Simulation summary

We ran r2SCAN meta-GGA on an O atom (bonded to 1 In, 1 Ga and 2 Zn at 1.94 to 2.25 Å) in InGaZnO₄ (amorphous, quench rate = 270 K/ps) (defect-free, melt-quenched sample 2) (remark: such values missed their lab check; a learned potential made the glass) and found that its quadrupole coupling C_Q of ¹⁷O is 3.12 MHz and its field-gradient asymmetry η is 0.68.